Computed values

When B on C's site next to S on C's site in 4H-SiC (P63mc) (4H polytype, charge 0, spin 1/2, on the hexagonal site of C and the quasi-cubic site of C, about C1 symmetry, nucleus: Si with 3 C at 1.84 Å and 1 S at 2.28 Å, with the most spin) is calculated with PBEsol on HSE06 geometries (remark: probably depends on the cell's size), the atomic spin population (Voronoi partitioning) is 0.166 electrons.

When the strontium-hydrogen pair (Sr$_\text{Hf}$–H$_\text{i}$) in monoclinic HfO$_2$ (No. 14) (charge 0, spin 1/2, about C1 symmetry, nucleus: Sr with 7 O at 2.30 to 2.49 Å and 1 H at 2.75 Å, part of the defect, 2.36 Å from the atom with the most spin) is calculated with DFT-HSE06 (remark: this charge is never the stable one), the atomic spin population (Voronoi partitioning) is 0.018 electrons, the s-orbital spin population in the atom's PAW sphere is 0.008 electrons, the net p-electron spin within the atom's projector augmented-wave sphere is 0.010 electrons, the d-orbital spin population in the atom's PAW sphere is 0.010 electrons and the f-orbital spin population in the atom's PAW sphere is 0.002 electrons.